DFT results

r2SCAN+rVV10 gives a free-standing Hf0.5Zr0.5O2 slab (parent phase: polar orthorhombic Pca21, orientation: (100), cation layers: 6) (polar axis c, Hf and Zr in alternate planes, 1×2 cell, bare, doped with 1 La for Hf and 1 F for O per 51 Å² cell, dopants in the second cation layer at the face with the lower vacuum level before doping) (remark: not checked against measurements; the k-mesh can miss a band edge) an ionisation energy (face with the higher vacuum level before doping) of 7.58 eV, an ionisation energy (face with the lower vacuum level before doping) of 7.98 eV, an electron affinity (face with the higher vacuum level before doping) of 3.44 eV, an electron affinity (face with the lower vacuum level before doping) of 3.83 eV and a calculated band gap (counting any surface states) of 4.15 eV. r2SCAN+rVV10 predicts that a free-standing rutile (P42/mnm) TiO2(110) slab with 6 cation layers (2×1 supercell, non-passivated, 2 In_Ti and 1 V_O in each 38 Å² cell, dopants placed in the outermost cation layer) (remark: not checked against measurements; the k-mesh can miss a band edge) has an ionisation energy (face near the dopants) of 7.18 eV, an ionisation energy (far face) of 7.65 eV, an electron affinity (face near the dopants) of 4.81 eV, an electron affinity (far face) of 5.28 eV and a calculated band gap (counting any surface states) of 2.37 eV. r2SCAN+rVV10 predicts that a free-standing (101) film of 5 cation layers cut from tetragonal (P42/nmc) ZrO2 (indexed on a 3.6 × 3.6 × 5.2 Å cell, with 4 × (O replaced by NH) on each face per 45 Å² cell) (remark: the same calculation in HSE06 missed its lab check; sensitive to the arrangement of H; the k-mesh can miss a band edge) has an ionisation energy (from the bulk band edge, face with the higher vacuum level) of 5.99 eV and an ionisation energy (from the bulk band edge, face with the lower vacuum level) of 5.93 eV. HSE06 on r2SCAN+rVV10 geometries predicts that a free-standing (110) film of 8 cation layers cut from tetragonal (P42/nmc) HfO2 (indexed on a 3.6 × 3.6 × 5.2 Å cell, in-plane lattice relaxed, with areas as cut, bare) (remark: not checked against measurements; the k-mesh can miss a band edge) has an ionisation energy (face with the higher vacuum level) of 8.48 eV, an ionisation energy (face with the lower vacuum level) of 8.39 eV, an electron affinity (face with the higher vacuum level) of 3.17 eV and an electron affinity (face with the lower vacuum level) of 3.08 eV. HSE06 on r2SCAN+rVV10 geometries gives an isolated TiO2(110) slab of 12 cation layers cleaved from bulk anatase (I41/amd) (H2O uptake: 3 per 25 Å² per face) (remark: not checked against measurements; some molecules are loosely bound and turn easily; sensitive to the arrangement of H; the k-mesh can miss a band edge) an ionisation energy (face with the higher vacuum level) of 6.96 eV, an ionisation energy (face with the lower vacuum level) of 6.89 eV, an electron affinity (face with the higher vacuum level) of 3.07 eV, an electron affinity (face with the lower vacuum level) of 3.00 eV and a calculated band gap (counting any surface states) of 3.89 eV. r2SCAN+rVV10 predicts that an isolated slab with 8 metal-atom layers built from bulk P42/nmc Hf0.5Zr0.5O2 in the (100) orientation (3 NH3 adsorbed on each side of the slab per 37 Å² cell, Hf and Zr on alternating planes, indexed to a 3.6 × 3.6 × 5.2 Å bulk cell) (remark: the same calculation in HSE06 missed its lab check; some molecules are loosely bound and turn easily; sensitive to the arrangement of H; the k-mesh can miss a band edge) has an ionisation energy (from the bulk band edge, mean of both faces) of 5.51 eV. r2SCAN+rVV10 gives a free-standing ZrO2 slab (parent phase: polar orthorhombic Pca21, orientation: (001), cation layers: 6) (polar axis ∥ c, per 1×2 cell of 53 Å²: 2 OH⁻ on the positive face, 2 H⁺ on the negative face, 2 In-for-Zr substitutions, 1 O vacancy, with In in the surface cation layer at the negative end of the polarization) (remark: not checked against measurements; sensitive to the arrangement of H; the k-mesh can miss a band edge) an ionisation energy (polarization's positive face) of 6.51 eV, an ionisation energy (polarization's negative face) of 5.69 eV, an electron affinity (polarization's positive face) of 3.40 eV, an electron affinity (polarization's negative face) of 2.58 eV and a calculated band gap (counting any surface states) of 3.11 eV. r2SCAN+rVV10 gives a (100) slab in vacuum with 6 cation layers cleaved from bulk θ-Al2O3 (space group C2/m) (Miller-indexed on a 11.8 × 2.9 × 5.6 Å cell, 2×1 surface supercell, 1 × (1 O → 2 Cl) on each face per 33 Å² cell) (remark: not checked against measurements; the k-mesh can miss a band edge) an ionisation energy (mean of both faces) of 8.35 eV, an electron affinity (mean of both faces) of 4.03 eV and a calculated band gap (counting any surface states) of 4.32 eV.